formula  space group  system  theory  remark  ΔHf [eV atom⁻¹]  measured
SnSb2Se2Te2  R3m  two-dimensional (2D) nanosheet, thickness 1 layer  PBE+D3(BJ)  -  -0.18  -
Ti3Ni3O8  R-3m  -  GGA-PBE  doubtful: it includes the strain energy of another functional's geometry  -2.01  -
clinoenstatite-type MgGeO3  -  -  GGA-PBE  doubtful: it includes the strain energy of another functional's geometry  -2.02  MgGeO3 (phase not stated): formation enthalpy -1208.3 kJ/mol (298 K)
ordered W0.5Mo0.5N  P3m1  -  GGA-PBEsol  -  -0.25  -
YSc2N3  I4/mmm  -  SevenNet-l3i5 (machine-learned potential)  -  -1.81  -
PbFCl-type ZrOS  -  -  r²SCAN  -  -2.81  -
V5CrSi2  P-4m2  -  r²SCAN  -  -0.47  -
Al4Sb3N  P-43m  -  r²SCAN  -  -0.23  -
Sc4AlInN6  Cmmm  -  PET-OMat-S+D3(BJ) (machine-learned potential)  -  -1.54  -
CaCd2Sb2  P-3m1  -  GGA-PBEsol  -  -0.45  -
Ti3MoAl8  Imm2  -  DFT-LDA  doubtful: it includes the strain energy of another functional's geometry  -0.39  -
cubic CsO4Cl  F-43m  -  DFT-LDA  doubtful: it includes the strain energy of another functional's geometry  -0.97  CsO4Cl (H0_2, Pnma): formation enthalpy -434.4 kJ/mol (298.15 K)
Bi2Sb2Se3TeS2  Cm  -  PET-MAD-S 1.6+D3(BJ) (machine-learned potential)  -  -0.32  -
W2CoB2  Immm  -  GGA-PBEsol  -  -0.53  -
Sr5CaSnGeO2  Amm2  -  r²SCAN  doubtful: it includes the strain energy of another functional's geometry  -1.66  -
In2Bi  P-6m2  -  GGA-PBEsol  -  0.02  -
BaCaHf2O6  I-42m  -  DFT-LDA  doubtful: it includes the strain energy of another functional's geometry  -3.82  -
AlN  F-43m  -  GGA-PBEsol  -  -1.48  AlN (P63mc): formation enthalpy -318 kJ/mol (298.15 K)
ordered Ge0.5Si0.5O2  C2221  -  GGA-PBEsol  -  -2.26  -
MgCd2Co3O6  Cm  -  GGA-PBEsol  doubtful: it includes the strain energy of another functional's geometry  -1.06  -
HfTi2N3  Immm  -  RPBE  doubtful: it includes the strain energy of another functional's geometry  -1.72  -
InGaSe3  R3m  sheet, 1 layer  r2SCAN+rVV10  -  -0.62  -
PbSnSe2Te  R3m  sheet, 1 layer  r2SCAN+rVV10  -  -0.31  -
LiSi2N3  Cmc21  -  PBE+D3(BJ)  doubtful: it includes the strain energy of another functional's geometry  -1.30  -